Simulation summary

compound, space group, method, result
KNb₂O₄F₂, "P3₂21, no. 154", r²SCAN, transport spin polarisation Pt (negative for minority spin) 0.00 %; minimum plasma frequency over all directions 3.12 eV; highest Drude plasma frequency along any direction 3.19 eV; ρ0λ 22.7 10⁻¹⁶ Ω m²; best-axis ρλ product 22.1 10⁻¹⁶ Ω m²; ρλ figure of merit along the least favorable axis 24.0 10⁻¹⁶ Ω m²
Ba3O, P63/mcm, r2SCAN+rVV10, transport spin polarisation Pt (negative for minority spin) 17 %; r.m.s. velocity on the Fermi surface 3.07 10⁵ m/s; minimum plasma frequency over all directions 1.99 eV; ρ0λ 31.8 10⁻¹⁶ Ω m²; best-axis ρλ product 23.4 10⁻¹⁶ Ω m²; ρλ figure of merit along the least favorable axis 38.7 10⁻¹⁶ Ω m²
Rb₄Pd, "Pmmn, no. 59", r2SCAN+rVV10, transport spin polarisation Pt (negative for minority spin) 0.00 %; r.m.s. velocity on the Fermi surface 5.58 10⁵ m/s; minimum plasma frequency over all directions 1.08 eV; ρ0λ 39.6 10⁻¹⁶ Ω m²; ρλ figure of merit along the least favorable axis 192.7 10⁻¹⁶ Ω m²; plasma energy along the a direction 2.99 eV
Li₂BaBiF₆, "Fm3̄m, no. 225", r²SCAN, transport spin polarisation Pt (negative for minority spin) 99 %; minimum plasma frequency over all directions 2.31 eV; highest Drude plasma frequency along any direction 2.31 eV; ρ0λ 46.8 10⁻¹⁶ Ω m²; best-axis ρλ product 46.8 10⁻¹⁶ Ω m²; ρλ figure of merit along the least favorable axis 46.8 10⁻¹⁶ Ω m²
B1 SiC, -, r²SCAN, transport spin polarisation Pt (negative for minority spin) 0.00 %; minimum plasma frequency over all directions 2.80 eV; highest Drude plasma frequency along any direction 2.80 eV; ρ0λ 31.5 10⁻¹⁶ Ω m²; best-axis ρλ product 31.5 10⁻¹⁶ Ω m²; ρλ figure of merit along the least favorable axis 31.5 10⁻¹⁶ Ω m²
Cu₄Zn₃Ga, "R3̄m, no. 166", r²SCAN, transport spin polarisation Pt (negative for minority spin) 0.00 %; minimum plasma frequency over all directions 8.56 eV; highest Drude plasma frequency along any direction 9.05 eV; ρ0λ 8.5 10⁻¹⁶ Ω m²; best-axis ρλ product 8.2 10⁻¹⁶ Ω m²; ρλ figure of merit along the least favorable axis 9.4 10⁻¹⁶ Ω m²
rutile-type TaO₂, -, r2SCAN+rVV10, transport spin polarisation Pt (negative for minority spin) 0.00 %; r.m.s. velocity on the Fermi surface 5.55 10⁵ m/s; minimum plasma frequency over all directions 3.01 eV; ρ0λ 12.1 10⁻¹⁶ Ω m²; best-axis ρλ product 6.3 10⁻¹⁶ Ω m²; ρλ figure of merit along the least favorable axis 22.5 10⁻¹⁶ Ω m²
TaBeB, "I4₁md, no. 109", r²SCAN, transport spin polarisation Pt (negative for minority spin) 0.00 %; minimum plasma frequency over all directions 2.08 eV; highest Drude plasma frequency along any direction 2.23 eV; ρ0λ 70.4 10⁻¹⁶ Ω m²; best-axis ρλ product 69.4 10⁻¹⁶ Ω m²; ρλ figure of merit along the least favorable axis 72.3 10⁻¹⁶ Ω m²
HfGa₂Al, "P4/mmm, no. 123", r²SCAN, transport spin polarisation Pt (negative for minority spin) 0.00 %; minimum plasma frequency over all directions 7.28 eV; highest Drude plasma frequency along any direction 7.76 eV; ρ0λ 9.2 10⁻¹⁶ Ω m²; best-axis ρλ product 8.9 10⁻¹⁶ Ω m²; ρλ figure of merit along the least favorable axis 10.0 10⁻¹⁶ Ω m²
Li₅Te₄F, "I4̄, no. 82", r2SCAN+rVV10, transport spin polarisation Pt (negative for minority spin) 0.00 %; r.m.s. velocity on the Fermi surface 6.72 10⁵ m/s; minimum plasma frequency over all directions 1.00 eV; ρ0λ 21.1 10⁻¹⁶ Ω m²; best-axis ρλ product 8.2 10⁻¹⁶ Ω m²; ρλ figure of merit along the least favorable axis 97.7 10⁻¹⁶ Ω m²
Lu₂Y, "P6/mmm, no. 191", r²SCAN, transport spin polarisation Pt (negative for minority spin) 0.00 %; minimum plasma frequency over all directions 1.69 eV; highest Drude plasma frequency along any direction 2.09 eV; ρ0λ 30.5 10⁻¹⁶ Ω m²; best-axis ρλ product 26.4 10⁻¹⁶ Ω m²; ρλ figure of merit along the least favorable axis 33.1 10⁻¹⁶ Ω m²
Po₂Te, "P3̄m1, no. 164", r²SCAN, transport spin polarisation Pt (negative for minority spin) 0.00 %; minimum plasma frequency over all directions 7.22 eV; highest Drude plasma frequency along any direction 7.58 eV; ρ0λ 12.3 10⁻¹⁶ Ω m²; best-axis ρλ product 11.4 10⁻¹⁶ Ω m²; ρλ figure of merit along the least favorable axis 12.8 10⁻¹⁶ Ω m²
ZrTi2, C2/m, r²SCAN, transport spin polarisation Pt (negative for minority spin) 0.00 %; minimum plasma frequency over all directions 2.98 eV; highest Drude plasma frequency along any direction 3.83 eV; ρ0λ 13.3 10⁻¹⁶ Ω m²; best-axis ρλ product 11.6 10⁻¹⁶ Ω m²; ρλ figure of merit along the least favorable axis 17.4 10⁻¹⁶ Ω m²
AuBi₂, "P3̄m1, no. 164", r2SCAN+rVV10, transport spin polarisation Pt (negative for minority spin) 0.00 %; r.m.s. velocity on the Fermi surface 11.45 10⁵ m/s; minimum plasma frequency over all directions 6.66 eV; ρ0λ 10.6 10⁻¹⁶ Ω m²; best-axis ρλ product 9.8 10⁻¹⁶ Ω m²; ρλ figure of merit along the least favorable axis 12.7 10⁻¹⁶ Ω m²
Ag₂HgZn₂, "I4mm, no. 107", r2SCAN+rVV10, transport spin polarisation Pt (negative for minority spin) 0.00 %; r.m.s. velocity on the Fermi surface 14.05 10⁵ m/s; minimum plasma frequency over all directions 8.00 eV; ρ0λ 10.3 10⁻¹⁶ Ω m²; best-axis ρλ product 10.0 10⁻¹⁶ Ω m²; ρλ figure of merit along the least favorable axis 11.1 10⁻¹⁶ Ω m²
Ba₄Bi₂CdZnO₁₂, "R3̄m, no. 166", r2SCAN+rVV10, transport spin polarisation Pt (negative for minority spin) 0.00 %; r.m.s. velocity on the Fermi surface 2.59 10⁵ m/s; minimum plasma frequency over all directions 2.06 eV; ρ0λ 30.4 10⁻¹⁶ Ω m²; best-axis ρλ product 28.7 10⁻¹⁶ Ω m²; ρλ figure of merit along the least favorable axis 34.5 10⁻¹⁶ Ω m²